| compound | symmetry | theory | Al 3p electron count per atom (filled states) | mean energy of the filled aluminum 3p states measured from the Fermi level [eV] |
|---|---|---|---|---|
| AlZnCuPt | F-43m | r²SCAN | 2.8 | -4.40 |